DFT results

PBEsol run on cubic dicalcium silicide, +1.5% [001] uniaxial strain finished: mean atomic volume = 30.0 Å³/atom
mTASK run on monoclinic BiYK2S4 in P2/m, +2.25% strain along [100], no Poisson relaxation finished: calculated direct band gap = 3.624 eV
PBEsol run on BaSiN2 in I-42d, +2.4% biaxial strain in the (110) plane finished: static ε_r = 30.3
PBEsol run on cubic strontium hexafluorogermanate in Fm-3m, +2.4% biaxial (111) strain at constant perpendicular cell length finished: static ε_r = 5.1
r2SCAN run on triclinic InPt2 in P-1 finished: mean atomic volume = 16.7 Å³/atom
PBEsol run on rhombohedral Sn3Cd5Se8 in R-3m, (0001) in-plane biaxial strain of +3% finished: frequency of the lowest Γ-point optical mode (negative values denote imaginary frequencies) = 37.83 cm⁻¹
SevenNet-l3i5 (machine-learned potential) run on tetragonal V3NbY4Si4 in I-42m (remark: without LO-TO splitting) finished: maximum zone-center phonon frequency (no LO-TO splitting) = 340 cm⁻¹
revTPSS run on monoclinic Al2Re3Si4 in C2 finished: DOS near E_F (about ±0.2 eV) = 0.289 states/eV per atom
PBEsol run on tetragonal Ti2CaSrN4 in P4mm (remark: without LO-TO splitting) finished: maximum zone-center phonon frequency (no LO-TO splitting) = 822 cm⁻¹
MACE-MPA-0 (machine-learned potential) run on tetragonal Ni2AgAu3 in P4/mmm finished: mean atomic volume = 15.6 Å³/atom
r2SCAN+D3(BJ) run on orthorhombic NbScB2 in Amm2 finished: formation enthalpy = -0.69 eV per atom
r2SCAN run on orthorhombic Al2PtCo in Pmc2_1 finished: electron-phonon mass enhancement parameter λ = 0.333, electronic mean free path ℓ at 300 K = 7.092 nm
r2SCAN run on orthorhombic Sn2PbTe3 in Immm finished: a = 4.544 Å, cell length b = 6.426 Å, lattice parameter c = 13.64 Å, density ρ = 6.897 g cm⁻³, mean nearest-neighbour distance = 3.188 Å
PET-OMat-S (machine-learned potential) run on tetragonal MnCs2Cl4Br2 in I4/mmm finished: formation enthalpy = -1.56 eV per atom
r2SCAN+D3(BJ) run on tetragonal CuNa4RbO2Se in P4/mmm, in the unit cell of KNa4CuO2Se finished: frequency of the lowest Γ-point optical mode (negative values denote imaginary frequencies) = 62.21 cm⁻¹, mean high-frequency relative permittivity = 3.423, static refractive index n(0) averaged over directions = 1.850, birefringence (n_e − n_o) = 0.024
SevenNet-l3i5 (machine-learned potential) run on monoclinic ScAlN2 in C2/m finished: mean atomic volume = 10.1 Å³/atom
r2SCAN run on triclinic Pb3ZrSr4O12 in P-1, (010) in-plane biaxial strain of -1.6% finished: strain-induced change in total energy = 5.493 meV/atom, half-trace of the in-plane stress tensor (compression negative) = -3.871 GPa
HSE06 run on orthorhombic SnSiO4 in Cmmm, +3% biaxial (010) strain at constant perpendicular cell length finished: calculated direct band gap = 3.239 eV
r2SCAN+D3(BJ) run on BaSrCd2F8 in Cm (remark: doubtful) finished: m_h* (harmonic average over directions) = 2.870 mₑ
PBEsol run on tetragonal Ti5S4 in I4/m finished: C33 = 206.5 GPa, C44 = 75.06 GPa, ν (Hill average) = 0.276, polycrystalline longitudinal sound velocity = 6.468 km/s, transverse elastic wave velocity in the polycrystal = 3.598 km/s, Debye temperature from elastic wave velocities = 474.5 K
r2SCAN run on monoclinic Si2GeC in Cm finished: mean atomic volume = 13.6 Å³/atom
PET-OMat-S (machine-learned potential) run on monoclinic WMoSc2Mg2O8 in C2/m (remark: not the ground state; doubtful: it relaxed to a cell whose proportions differ from the given one's by over 8%) finished: frequency of the lowest Γ-point optical mode (negative values denote imaginary frequencies) = 114.5 cm⁻¹
PBEsol run on orthorhombic Be3HgS2Se2 in Pmm2, (001) in-plane biaxial strain of +1.6% finished: strain-induced change in total energy = 3.100 meV/atom, half-trace of the in-plane stress tensor (compression negative) = 1.699 GPa
MACE-MPA-0 (machine-learned potential) run on monoclinic Al5PtCo in Cm finished: formation enthalpy = -0.37 eV per atom